Rb2CdHfS4 (space group P-6m2) | DFT (PBE) | formation energy per atom: -0.87 eV/atom
BaCuO3Sr (space group Imm2) | revTPSS (remark: doubtful: it includes the strain energy of another functional's geometry) | formation energy per atom: -1.99 eV/atom
Ag4Bi (space group Ccce) | DFT (PBEsol) | formation energy per atom: 0.16 eV/atom
ordered RbTa0.5Nb0.5O3 (space group P4/mmm) | DFT-LDA | formation energy per atom: -2.88 eV/atom
AlB3N4 (space group P-6m2) | PBE+D3(BJ) (remark: doubtful) | formation energy per atom: -0.54 eV/atom
LuErCo2C4 (space group Pmc21) | DFT (PBE) | formation energy per atom: 0.01 eV/atom
CoNiSi2 (space group Pmm2) | DFT (PBEsol) | formation energy per atom: -0.56 eV/atom
CoNi2Pt3Si3 (space group P3m1) | TPSS (remark: doubtful: it includes the strain energy of another functional's geometry) | formation energy per atom: -0.30 eV/atom
ordered Sc0.5Al0.5BN2 (space group P-6m2) | DFT-LDA (remark: doubtful: it includes the strain energy of another functional's geometry) | formation energy per atom: -0.36 eV/atom
HfO4W (space group Pmn21) | DFT (PBEsol) (remark: doubtful: it includes the strain energy of another functional's geometry) | formation energy per atom: -2.70 eV/atom
B2InN3 (space group Cm) | PET-OMAD-S (machine-learned potential) | formation energy per atom: -0.71 eV/atom
ordered Hf0.25Zr0.5Ti0.25Si (space group Pmm2) | MACE-MPA-0 (machine-learned potential) | formation energy per atom: -0.53 eV/atom
ordered Al0.5Ga0.5Bi (space group P3m1) | PET-OMat-S (machine-learned potential) | formation energy per atom: 0.08 eV/atom
Mn4O5 (space group Cmcm) | DFT (PBEsol) (remark: not the ground state; doubtful: it includes the strain energy of another functional's geometry) | formation energy per atom: -1.56 eV/atom
NiCoSi4 (space group R-3m) | MACE-MPA-0 (machine-learned potential) | formation energy per atom: -0.44 eV/atom
Pt3Se10Zr2 (space group P-3m1) | PET-OMat-S (machine-learned potential) (remark: doubtful: it includes the strain energy of another functional's geometry) | formation energy per atom: -0.76 eV/atom
Al5As6In2P (space group Cm) | PET-OMAD-S+D3(BJ) (machine-learned potential) | formation energy per atom: -0.30 eV/atom
ordered In0.5Ga0.5P (space group Cm) | PET-MAD-S 1.6 (machine-learned potential) | formation energy per atom: -0.43 eV/atom
Cl5Cs3Tl2 (space group P4/mmm) | DFT (PBE) | formation energy per atom: -1.58 eV/atom
CuSScSe (space group Pmm2) | r2SCAN meta-GGA | formation energy per atom: -1.25 eV/atom
C3GeSn4 (space group P-43m) | DFT (PBEsol) (remark: doubtful: it includes the strain energy of another functional's geometry) | formation energy per atom: 0.83 eV/atom
AuIn3 (space group P63/mmc) | r2SCAN meta-GGA | formation energy per atom: -0.05 eV/atom
6H-ZnS (space group P63mc) | MACE-MPA-0 (machine-learned potential) | formation energy per atom: -0.82 eV/atom; vs expt.: ZnS (sphalerite, F-43m): formation enthalpy = -205.98 kJ/mol (298.15 K)
Al2LaLuO6 (space group Pmma), Pmma order with 67% unlike pairs | PBE+D3(BJ) (remark: doubtful: it includes the strain energy of another functional's geometry) | formation energy per atom: -3.40 eV/atom